orthorhombic W$_{3}$ZrS$_{8}$ in Pmm2 by PBE+D3(BJ) → density ρ 6.817 g/cm3, average nearest-neighbor distance ⟨d$_{NN}$⟩ 2.427 angstrom, a-axis lattice constant 3.226 angstrom, b-axis lattice constant 12.03 angstrom, c-axis length 5.643 angstrom, average Zr-site bond length (6 nearest neighbors) 2.515 angstrom
tetragonal Sn$_{2}$YCsO$_{6}$ in I-42m by DFT-PBEsol → density ρ 6.832 g/cm3, average nearest-neighbor distance ⟨d$_{NN}$⟩ 2.191 angstrom, a-axis lattice constant 5.684 angstrom, c-axis length 8.354 angstrom, average Y-site bond length (4 nearest neighbors) 2.286 angstrom